Calculated properties

| Compound | Space group | Functional | Result |
|---|---|---|---|
| CsRbLi4Sb2 | Pmm2, No. 25 | r2SCAN+rVV10 | electron mass parallel to the b-axis 0.23 m0; electron effective mass along the c axis 0.28 m0; effective electron mass in the a direction 0.45 m0 |
| LiBiTi2O6 | R3, No. 146 | r2SCAN | mn* parallel to the (001) plane 3.6 m0; electron effective mass along the c axis 2.4 m0 |
| RbK2ZrF7 | Cm | r2SCAN | electron effective mass along the c axis 0.80 m0; electron mass parallel to the b-axis 0.85 m0; effective electron mass along a* 0.94 m0 |
| CsMgNpTe3 | Cmcm, No. 63 | r2SCAN+rVV10 | effective electron mass in the a direction 2.6 m0; electron effective mass along the c axis 2.7 m0; electron mass parallel to the b-axis 28 m0 |
| Sr4SiAs4 | P4_2/nmc, No. 137 | r2SCAN+rVV10 | mn* parallel to the (001) plane 0.48 m0; electron effective mass along the c axis 2.4 m0 |
| Li3VO4·8H2O | Pc | r2SCAN+rVV10 | effective mass mn* for electrons 17° away from the c axis 11 m0; electron mass parallel to the b-axis 29 m0; electron effective mass at 17° from the normal to the bc plane 35 m0 |
| K2HgCdBr6 | R3, No. 146 | r2SCAN+rVV10 | mn* parallel to the (001) plane 0.42 m0; electron effective mass along the c axis 0.32 m0 |
| MgSn5Te6 | C2/m, No. 12 | r2SCAN+rVV10 | me* at 14° from a 0.17 m0; electron mass parallel to the b-axis 0.24 m0; me* at 14° from the ab-plane normal 0.29 m0 |
| KLiSbBr6 | P312, No. 149 | r2SCAN+rVV10 | mn* parallel to the (001) plane 2.6 m0; electron effective mass along the c axis 3.4 m0 |
| RbK3In2Cl6 | C2/m, No. 12 | r2SCAN+rVV10 | electron mass parallel to the b-axis 0.56 m0; electron m* at 21° relative to [101] 0.98 m0; electron m* at 21° relative to [10−1] 1.8 m0 |
| Mn6O5F7 | P1, No. 1 | r2SCAN+U | effective mass of electrons in the [1−10] direction 1.4 m0; electron m* at 10° relative to [110] 18 m0 |
| MnGa2I4Br4 | C2/m, No. 12 | r2SCAN+U+rVV10 | effective electron mass in the a direction 0.44 m0; electron mass parallel to the b-axis 0.84 m0; out-of-plane (⊥ ab) electron effective mass m* 2.3 m0 |